First-principles data

Ge1 Se2 Sn1 (R-3m, rhombohedral), +2.4% equibiaxial strain in (0001), other strain components zero by DFT (PBE) => total energy per atom referenced to zero strain 10.00 meV/atom, average in-plane stress (tensile positive) 2.582 GPa
Cu2CdSnO4 (I4mm) by r²SCAN+D3(BJ) => heat of formation -0.87 eV/atom